Task: estimate the DFT (PBEsol) result for AgCoHf4 [P4/mmm].
Answer: transverse speed of sound in a polycrystal 2.138 km/s and elastic Debye temperature 269.1 K